With r2SCAN molecular dynamics, we obtain for a primary N recoil in aluminium nitride (AlN) (#186) (wurtzite structure, bonded to 4 Al, 192-atom cell at 0 K, kicked along [-0.79 -0.21 1 -0.34], 40° from pointing at a bonded neighbour, on a line that passes 1.2 Å from the Al atom 1.5 Å ahead, one trajectory after a recoil of 29.7 eV) a time of the highest potential energy of 58.2 fs, a distance of the struck atom from its site (at the highest potential energy) of 3.38 Å, a closest Al-Al approach in the cell of 2.39 Å, a closest Al-N approach in the cell of 1.34 Å and a closest N-N approach in the cell of 1.23 Å.
Calculations on the reaction O-H* + BuCHCH2 → O-(BuCHCH2·H)* (BuCHCH2 = 1-hexene) on methylated a-SiO$_2$ slab modeling SiOCH, bearing 2.8 Si-CH$_3$ groups and 1.4 OH groups per nm² (1.45 nm² cell) with HSE06-D3(BJ)//r2SCAN+rVV10 (remark: not checked against measurements; one patch of a glass that a learned potential made; the slab may have a lower form) yield a reaction energy (from the separated reactants to the adsorbed products) of -1.22 eV.